Calculated properties

Formula	Case	Theory	Remark	Result
bare IrO₂(110) surface	etch step *OH + *OH → *O + H2O(g) (H2O forming from OH and a neighbouring OH; once the site has reacted with 2 HCl), 1.20 nm² cell	rev-vdW-DF2//r2SCAN+rVV10	not checked against measurements; its electronic state is in doubt; the initial surface may have a lower form	reverse reaction barrier with the products still adsorbed 1.15 eV
α-cristobalite SiO₂(101) with a single-silanol density of 4.9 nm⁻²	band of the Si-O stretch of OH bonded to Si (mixed with the motion of the slab's own bonds; the higher in wavenumber of 2 such; 2 modes per cell) at the reacting site after the step Ru(chd)(CO)3 → Ru(chd)(CO)2* + CO (chd = 1,3-cyclohexadiene), 1.6 nm² cell	r2SCAN+rVV10	the product may have lower forms	mean internuclear distance r of the bonds taking part in the stretch 1.620 Å; bond-parallel Cartesian force constant k∥ between the two bonded atoms 28.2 eV/Å²; band composition (share of the assigned motion) 68 %